LC-ωPBE gives C_2O≡Si• near the interface of SiO2 on 3C-SiC(001) (0.8 Å into the 3C-SiC from interface 1, total charge 0, reaction: Si• + H2O → Si-OH + H) (remark: one path at one site in one model; the bonds that change differ from those named; the products have a lower arrangement; not checked against measurements) a reaction energy, ΔE of 1.58 eV. r2SCAN+rVV10//rev-vdW-DF2 predicts that the reaction Al(CH3CH(CH2)CH3)2(iPr-amd)* → Al(CH3CH(CH2)CH3)(iPr-amd)* + CH3CH(CH2)CH3* on Al/Cu-terminated θ-CuAl2(101) (iPr-amd: N,N'-diisopropylacetamidinate) (remark: the same calculation in rev-vdW-DF2 missed its lab check) has an energy barrier for the surface reaction from the adsorbed initial state of 0.35 eV and an ETS − E(gas-phase reactant) of -0.92 eV. B3LYP-D4/C-PCM gives HF etching of the In-O bond of the In(OH)2(H2O)-OZn(OH)(H2O)2 cluster (model of an In, Ga, Zn or Sn oxide, e.g. IGZO or ITO) in water (pathway with the entering group first bound to the metal, at 1 M etchant with 3 more explicit waters) (remark: this method missed its lab check; the metal has fewer neighbors than in many solids, so may react far more easily than its film; the metal may hold too few waters; ωB97M-V's barriers on metals are below measured ones; forms with a further bridge, which can be much lower, were left out) a ΔG at 25 °C from the lower to the upper of the two points defining the ωB97M-V barrier of 39.1 kJ mol⁻¹. ωB97M-V//ωB97X-D3(BJ) gives gaseous BCl2(hmds) (name: (bis(trimethylsilyl)amino)dichloroborane) (remark: not checked against measurements; the ion is at best metastable) a vertical detachment energy of the anion of 1.40 eV. r2SCAN+rVV10 predicts that Zr(NEtMe)4 adsorbed on fluorinated rutile SnO2(110), with 4.7 terminal F and 4.7 bridging F per nm² (molecular adsorption, coverage 0.58 nm⁻²) (remark: a lower structure may have been missed; at best metastable, as a reacted form is lower in r2SCAN+rVV10) has a shortest bond length between an Zr atom of the adsorbate and an F atom of the surface of 2.17 angstrom, a largest Zr-N bond length change upon adsorption of 0.304 angstrom, a largest C-N bond length change upon adsorption of 0.016 angstrom and a largest C-H bond length change upon adsorption of -0.015 angstrom. HSE06 predicts that Y on the In site in InN (charge state q = 0) has a d_Y–N (3 nearest N) of 2.22 angstrom, an Y–N stretching force constant for the 3 nearest N neighbors of 7.9 eV/Å², a 4th shortest Y–N interatomic distance of 2.24 angstrom and an Y–N stretching force constant for the 4th nearest N atom of 7.0 eV/Å². BEEF-vdW on rev-vdW-DF2 geometries predicts that an ordered monolayer of the phosphonic acid C10H6F17O3P (R-PO(OH)2 → RPO3* + H2, R = 1H,1H,2H,2H-perfluorodecyl) on bare Ag(111) (remark: this kind of calculation missed its lab check) has a molecular areal density of lowest energy per molecule (candidates 2.32, 2.78 and 3.47) of 3.47 molecules/nm². HSE06 predicts that Ca on Nb's site in ferroelectric LiNbO3 (R3c) (remark: the host's gap is unsure) has a (1+/3−) transition level above the valence band of 1.73 eV and a (1+/3−) transition level below the conduction band of 3.40 eV. PBE0-D3(BJ)/SMD//B3LYP-D4 with no outer waters predicts that the aqueous conversion of [Cr(NH3)(H2O)5]²⁺ (octahedral, quintet) to [Cr(NH3)(H2O)3]²⁺ (square planar, quintet) (balanced with H2O(l)) (remark: not checked against measurements) has a change in standard Gibbs free energy at 25 °C of 9.2 kJ mol⁻¹. harmonic transition-state theory on optB88-vdW//rev-vdW-DF2 gives SiH2I2(ads) → SiH2I(ads) + I(ads) on Si-terminated CoSi2(111), iPr-amd-precovered at 1.3 nm⁻² (1.49 nm² cell, iPr-amd: N,N'-diisopropylacetamidinate) (remark: the same calculation in rev-vdW-DF2 missed its lab check on clean surfaces' barriers) a log10(k1/s⁻¹), forward step, T = 200 °C of 7.1, a log10(k1/s⁻¹), forward step, T = 300 °C of 7.9, a log10(k1/s⁻¹), forward step, T = 400 °C of 8.5, a log₁₀(k_−1/s⁻¹), reverse step, per site with θ = 1 for each reacting adsorbate, T = 300 °C of -1.6 and a log10 of the reactive sticking coefficient at 300 °C, neglecting site blocking by the layer of -3.0. PBEsol on r2SCAN geometries predicts that Sb_i in amorphous MoN (largest-void insertion with ionic relaxation, mean of the per-site values) (remark: not checked against measurements; a learned potential made the glass; an estimate, as the glass settled further at some sites) has a solution energy with bulk antimony as the reference state of 1.45 eV. PBEsol on HSE06 geometries predicts that N on O's site next to Ta on Hf's site in monoclinic HfO2 (P21/c) (charge +1, spin 1/2, on the O site with 3 Hf at a mean 2.08 Å, about C1 symmetry, nucleus: N with 1 Ta at 2.02 Å and 2 Hf at 2.16 to 2.22 Å, part of the defect and with the most spin) (remark: this charge is never the stable one) has an isotropic hyperfine parameter A_iso of ¹⁴N of 14.3 MHz, an axial part b of the ¹⁴N hyperfine interaction (A∥ = a_iso + 2b) of 31.8 MHz, a quadrupolar coupling constant CQ for nitrogen-14 of 5.73 MHz and a site spin magnetisation (Voronoi-cell integration) of 0.731 electrons. r²SCAN gives Cl on O's site in amorphous Ga2O3 (charge +1, as a chloride ion, with Cl bonded to Ga at 2.19 Å, Ga at 2.51 Å, Ga at 2.63 Å) (remark: a learned potential made the glass) a highest harmonic vibrational frequency of the defect atoms (host fixed) of 330 1/cm and a QTAIM charge of that Cl atom of -0.61 e. rev-vdW-DF2 gives the reaction Rh(cod)(Cp)* + O* → Rh(cyclo[CCHCHCHCH])(cod)* + OH* on Rh(211) precovered with 7.9 O per nm² (1.78 nm² cell, cod: 1,5-cyclooctadiene) (remark: the layer rearranges into a higher form than its reference, and a lower one may exist) a dTS(C-H), breaking bond of 1.37 angstrom, a H-O bond length in the transition state (forming bond) of 1.32 angstrom, an imaginary frequency of the transition state (magnitude, rigid slab) of 1509 1/cm, a Q_ads^TS (Bader, net) of -0.23 e and a ZPE difference between transition state and initial state of -0.13 eV. RPBE//rev-vdW-DF2 gives the reaction HfCp2* → Hf(cyclo[CCHCHCHCH])(Cp)* + H* on Hf/N-terminated HfN(100) an energy barrier for the surface reaction from the adsorbed initial state of 1.01 eV. harmonic transition-state theory on optB88-vdW//rev-vdW-DF2 gives the surface reaction SiH3CH3(ad) → SiH2CH3(ad) + H(ad) on the Si termination of C54-TiSi2(111) in the presence of 15.4 preadsorbed F atoms per nm² (surface cell area 1.36 nm²) (remark: the same calculation in rev-vdW-DF2 missed its lab check on clean surfaces' barriers; the layer has a lower arrangement that the search missed; the surface itself rearranges; counts from the reactant's rearranged layer; the top may be too high, as its layer is in a higher form than the reactant's; may include a further rebuilding of the surface) a log10 of the reactive sticking coefficient at 300 °C, neglecting site blocking by the layer of -19.2. TASK on r2SCAN geometries predicts that 2H-CdS (P6₃mc) with Br substituting for 2.78% of the S, 5.5×10²⁰ cm⁻³ (neutral dopants in a periodic supercell, lattice constants fixed at the undoped r2SCAN+rVV10 values, without SOC) (remark: not checked against measurements) has a free electrons per dopant of 1. PBEsol on HSE06 geometries predicts that Hf on Al's site next to La on Al's site in α-Al2O3 (R-3c) (charge 0, spin 1/2, about C3 symmetry, nucleus: O with 2 Al at 1.83 to 1.84 Å, 1 Hf at 2.11 Å and 1 La at 2.48 Å, 2.11 Å from the atom with the most spin, mean of 3 alike) has a ¹⁷O hyperfine coupling (Axx + Ayy + Azz)/3 of -0.46 MHz, a ¹⁷O anisotropic HFCC A_aniso (A∥ = A_iso + 2A_aniso) of -3.24 MHz, a quadrupolar coupling constant χ of oxygen-17 of -3.32 MHz and a site spin magnetisation (Voronoi-cell integration) of 0.049 electrons. r2SCAN+rVV10 gives the reaction Si-O + H2 → Si-H + H-O of one molecule with one Si-O bond in a-ZrSiO4 (at one 1.59 Å bond between the attacked Si (bonded to 4 O) and the leaving O (bonded to 1 Si and 1 Zr, bond angle 126°), selected for its low transition state) (remark: not checked against measurements; a learned potential made the glass; the search is unsure in glasses with a metal) a pre-reactive complex energy relative to the separated reactants (free molecule and empty glass) of 0.07 eV. rev-vdW-DF2 predicts that the band of the bend of OH bonded to Ga (the lower in wavenumber of 2 such; one mode per cell) at the reacting site before the step O-H* + WF6 → O-WF5* + HF on amorphous InGaZnO4 slab bearing 6.9 OH per square nanometer of surface (cell area 1.2 nm²) (remark: not checked against measurements; one small patch, and a learned potential made the glass) has an absolute IR intensity A per cell (E-field perpendicular to the surface) of 6.5 km/mol. DD-r2SCAN predicts that Li on Ga's site next to Si on Ga's site in wurtzite GaN (P63mc) (in its lowest form at each charge) (remark: its two charges lie on unlike sites or axes; not checked against measurements) has a (1+/0) donor level above the valence band of 0.51 eV, a ∂(ε(+1/0) − E_VBM)/∂P of -7 meV/GPa and a linear pressure coefficient of E_CBM − ε(+1/0) of 45 meV/GPa. rev-vdW-DF2 predicts that one Zn atom filling a single Ti vacancy 3.1 Å beneath the Si/Ti-terminated (210) facet of TiSi (lattice parameters b < c < a) (remark: this method missed its lab check on pure metals) has an E_f(Zn_Ti) with respect to solid Zn and Ti of 2.85 eV and an energy change on moving the impurity to this site from an equivalent site 5.1 Å below the surface of -0.30 eV. ωB97M-V//ωB97X-D3(BJ) predicts that gaseous PMe(OiPr) (name: isopropoxo(methyl)phosphorus) (remark: not checked against measurements) has an adiabatic electron affinity EA_ad of 0.52 eV. harmonic transition-state theory on optB88-vdW//rev-vdW-DF2 gives the reaction Al(CH3)2* → Al(CH3)* + CH3* on Al-terminated D0₂₃-ZrAl3(110) (remark: the same calculation in rev-vdW-DF2 missed its lab check on barriers) a log10(k1/s⁻¹), forward step, T = 200 °C of 12.7, a log10(k1/s⁻¹), forward step, T = 300 °C of 12.7, a log10(k1/s⁻¹), forward step, T = 400 °C of 12.7 and a log₁₀(k_−1/s⁻¹), reverse step, per site with θ = 1 for each reacting adsorbate, T = 300 °C of 10.8.